Computed values

* tetragonal Br5Cs2NbS [I4mm], neutral bromine vacancy (site 1 of 2), 36 atoms per supercell, pure elements as reference: GGA-PBEsol formation enthalpy 1.44 eV
* monoclinic Hf2Pt2Se5Te3 [Pm], neutral tellurium vacancy (site 3 of 3), 24 atoms per supercell, pure elements as reference: rVV10 formation enthalpy 1.48 eV
* rhombohedral LaLuO2 [R-3m]: SevenNet-l3i5 (machine-learned potential) elastic modulus C44 31.53 GPa, ν_H 0.315, longitudinal wave velocity of the polycrystalline aggregate 4.300 km s⁻¹, polycrystalline transverse sound velocity 2.236 km s⁻¹, Debye temperature (elastic) 300.0 K
* cubic Ge6Ru7Sc4 [Im-3m], substitutional manganese on the ruthenium site (6-fold site), 1 out of 14: GGA-PBEsol substitutional energy 0.73 eV
* monoclinic lanthanum oxyorthosilicate: GGA-PBEsol computed largest gap near E_F 4.555 eV, computed gap between the highest occupied and lowest unoccupied levels 4.555 eV; vs expt.: optical gap 4.94 eV (undoped, indirect Tauc plot, diffuse reflectance)
* rhombohedral Ga3Mg2Ru [R-3m], substitutional zinc on the gallium site, 1 out of 12: LDA (remark: doubtful: it includes the strain energy of another functional's geometry) substitutional energy 0.00 eV
* D022 niobium trialuminide [I4/mmm], (100) slab, thickness t = 3.8 Å: r²SCAN computed energy gap 0.00 eV; vs expt.: bulk NbAl3 (tI8 (Al3Ti type), I4/mmm): band gap 0 eV (a metal, no gap)
* rhombohedral AgF6Na2Tl [R3]: GGA-PBEsol computed gap between the highest occupied and lowest unoccupied levels 0.751 eV